{"compound": "α-cristobalite SiO2(101) with 4.9 single Si-OH groups per nm²", "system": "reaction O-SiH2(NHtBu)* + H2O + H2O → O-SiH2(OH)* + tBuNH2 + H2O (co-reactant's ligand exchange; following O-H* + SiH2(NHtBu)2 → O-SiH2(NHtBu)* + tBuNH2; the grafted Si is bonded to one O of the surface), A = 1.63 nm² per surface cell", "method": "ωB97M-V//r²SCAN+rVV10 with a CCSD(T) cluster correction", "remark": "not checked against measurements", "adsorption energy of both molecules together, before reaction, negative if bound [eV]": -1.12, "energy change on going from the separated reactants to the separated products [eV]": -0.10, "reaction energy from separated reactants to adsorbed products, before desorption [eV]": -1.22, "E(both gaseous products desorbed) − E(both adsorbed) [eV]": 1.13}